Compound, Functional, Remark, Static relative permittivity of the film normal to the interface
trigonal Mg(OH)2(0001)/WS2 monolayer junction, r2SCAN+rVV10, this method missed its lab check, 4.05